* K3Li5S4 in P-43m: DFT-r2SCAN (remark: doubtful: it includes the strain energy of another functional's geometry) energy of mixing from Li2S and K2S in the Fm-3m structure 235.9 meV/atom